[r²SCANh] Ca8 In16 O31 Te1 [R3m], ISPIN = 1: theoretical band gap = 2.42 eV
[r²SCAN+rVV10] Cu2MgSiTe4 [I-4]: theoretical band gap = 0.83 eV
[hybrid DFT (HSE06)] F6 Si1 Zn1 [R-3]: theoretical band gap = 8.62 eV
[DD-r²SCANH with spin-orbit coupling] Cd2 Cu1 Ga1 Te4 [I-4]: theoretical band gap = 1.14 eV
[hybrid DFT (HSE06)] Ba4Bi2O [I4mm]: theoretical band gap = 1.10 eV
[DD-r²SCANH with spin-orbit coupling] Cd3 Se2 Te1 [Fdd2]: theoretical band gap = 1.57 eV
[r²SCAN+rVV10] Ge1 K2 Pd2 [I4/mmm]: theoretical band gap = 0.00 eV
[r²SCANh] Ag3SbS4 [Pmn21]: theoretical band gap = 1.21 eV
[GW (G0W0@r²SCAN)] Ca1 O4 Te1 [Pbcn], start: r²SCAN: theoretical band gap = 5.43 eV
[DD-r²SCANH with spin-orbit coupling] As2O3 [P21]: theoretical band gap = 5.74 eV [measured: As2O3 (phase not stated): band gap 4.0 eV (approximate value)]
[DFT (r2SCAN)] Ag1 In2 Na1 Se4 [I-4]: theoretical band gap = 1.11 eV
[an optimally tuned hybrid with spin-orbit coupling] Y7Cu3Te12 [P1]: theoretical band gap = 1.14 eV
[hybrid DFT (HSE06)] Mo1 N2 Y1 [P6_3/mmc]: theoretical band gap = 0.00 eV
[DFT (r2SCAN)] Hf3 O8 Sr2 [C2/m]: theoretical band gap = 4.85 eV
[r²SCANh] Cu1 Na1 Se1 [P4/nmm]: theoretical band gap = 1.22 eV
[hybrid DFT (HSE06)] CuHg2AlSe4 [I-4]: theoretical band gap = 0.88 eV